Simulation summary

With DFT (PBEsol), we obtain for Pt [Fm-3m] (tensile axis ∥ [100], all other σ_ij = 0) (remark: sensitive to the electronic smearing) a true tensile stress at 1% strain of 1.53 GPa, a true tensile stress at 2.5% strain of 3.95 GPa and a true tensile stress at 5% strain of 8.09 GPa. Calculations on Al3Nb [I4/mmm] (TiAl3-type (D022) structure, pulled in tension along [001] under a constant hydrostatic tension of 2 GPa, other stresses allowed to relax, stress and strain zeroed at the hydrostatic state) with DFT (r2SCAN) (remark: past the first instability in r2SCAN) yield a true tensile stress at 17.5% strain of 28.7 GPa, a true tensile stress at 20% strain of 29.8 GPa, a true tensile stress at 22.5% strain of 30.4 GPa, a true tensile stress at 25% strain of 30.4 GPa, a true tensile stress at 27.5% strain of 30.0 GPa and a true tensile stress at 30% strain of 29.3 GPa. Calculations on TaKO3 [Pm-3m] (cubic perovskite, uniaxial tension along [111], lateral stresses relaxed) with RPBE (remark: past the first instability in r2SCAN) yield a true tensile stress at 1% strain of 2.44 GPa, a true tensile stress at 2.5% strain of 6.02 GPa, a true tensile stress at 5% strain of 11.8 GPa, a true tensile stress at 7.5% strain of 17.3 GPa, a true tensile stress at 10% strain of 22.6 GPa and a true tensile stress at 12.5% strain of 27.6 GPa. With RPBE, we obtain for ordered As-for-Mo substitution (1 per 16 Mo sites) in Mo [Im-3m] (uncharged Mo15As ordered cell, symmetry Pm-3m, pulled along [100] under uniaxial stress) a true tensile stress at 15% strain of 20.7 GPa. Calculations on Al2Pt [Fm-3m] (fluorite phase, relaxed tensile test along [100], constant confining pressure of 8 GPa, σ and ε referenced to the hydrostatically compressed crystal) with DFT (r2SCAN) (remark: past the first instability in r2SCAN) yield a true tensile stress at 25% strain of 23.1 GPa, a true tensile stress at 27.5% strain of 25.8 GPa, a true tensile stress at 30% strain of 28.7 GPa, a true tensile stress at 32.5% strain of 31.9 GPa, a true tensile stress at 35% strain of 34.8 GPa and a true tensile stress at 37.5% strain of 37.3 GPa. With DFT (PBEsol), we obtain for ScAl3 [Pm-3m] (L12 structure, tension along [111] at a constant pressure of 8 GPa, other stresses relaxed, stress and strain taken relative to the hydrostatic state) a true tensile stress at 15% strain of 22.1 GPa, a true tensile stress at 17.5% strain of 23.3 GPa, a true tensile stress at 20% strain of 24.0 GPa, a true tensile stress at 22.5% strain of 24.3 GPa, a true tensile stress at 25% strain of 24.6 GPa and a true tensile stress at 27.5% strain of 24.9 GPa. Calculations on Ge3N4 [P63/m] (structure type β-Si3N4, tensile axis ∥ [0001], other σ_ij = 0) with DFT (r2SCAN) yield a true tensile stress at 1% strain of 3.82 GPa, a true tensile stress at 2.5% strain of 9.21 GPa, a true tensile stress at 5% strain of 17.1 GPa, a true tensile stress at 7.5% strain of 23.6 GPa, a true tensile stress at 10% strain of 28.9 GPa and a true tensile stress at 12.5% strain of 32.9 GPa. Calculations on InN [P63mc] (WZ, [2-1-10] tension, other σ_ij = 0) with DFT (r2SCAN) yield a true tensile stress at 1% strain of 1.55 GPa, a true tensile stress at 2.5% strain of 3.79 GPa, a true tensile stress at 5% strain of 7.35 GPa, a true tensile stress at 7.5% strain of 10.6 GPa, a true tensile stress at 10% strain of 13.4 GPa and a true tensile stress at 12.5% strain of 15.9 GPa.